DFT results

## bare (111)-oriented rhodium surface, surface Rh atom (bonded to 9 Rh, and to Mg of the adsorbate; level with the adsorbate-free surface's top heavy atom; one of 2 alike) beside intact adsorbed MgCp2, coverage 1.01 per nm²
PBEsol ΔSCF on r²SCAN+rVV10 geometries results
remark: its lab check passed, but had no case like this; partly dissociated, with a bond stretched by over 18%; at best metastable, as a reacted form is lower
core-level Rh 3d5/2 binding energy (from the Fermi level, calibrated to one measured line): 306.72 eV
core-level Rh 3d5/2 binding-energy shift (relative to the substrate's own line): -0.50 eV